NiMn$_{3}$ (I4/mmm, No. 139) | revTPSS | net magnetic moment μ 0.0 μB per atom
CoAl5 (I4/mcm) | r2SCAN | net magnetic moment μ 0.0 μB per atom